Hf3MoC2Si2 (P3m1), neutral C vacancy (next to 3 Hf and 3 Mo), 32-atom cell, from the pure elements / HSE06 (remark: doubtful: it includes the strain energy of another functional's geometry) / defect formation enthalpy ΔHf 1.90 eV
Zr₃GeN (Cmcm, No. 63), C-for-N substitution, 1 in every 6 substituted / PBEsol / substitution energy 2.04 eV
InNi₅V (P4/mmm, No. 123), Zn-for-Ni substitution (10-fold site), 1 in every 20 substituted / r²SCAN / average DOS within approximately ±0.4 eV of the Fermi level 0.731 states/eV per atom
Zr2NbIn (P4/mmm), (110) surface, 9.9 Å film / HSE12s+SOC / computed E_gap 0.00 eV
FeMn₄Hf₅ (P4/mmm, No. 123), (110)-oriented surface, 8.8 Å slab / PBEsol (remark: doubtful) / magnetization M 0.65 Bohr magnetons per atom
GaAg₂BO₄ (I-4, No. 82), (100)-oriented surface, 12.1 Å slab / HSE03 / CBM depth below vacuum 3.98 eV
In₄BiLa₃O₁₂ (Pm, No. 6) / revTPSS (remark: doubtful) / mh* (harmonic average over directions) 2.414 m_e
SnTi₄PN₂ (P-6m2, No. 187), Nb-for-Ti substitution (site 2 of 2), 1 in every 16 substituted / r2SCAN+rVV10 / average DOS within approximately ±0.4 eV of the Fermi level 0.514 states/eV per atom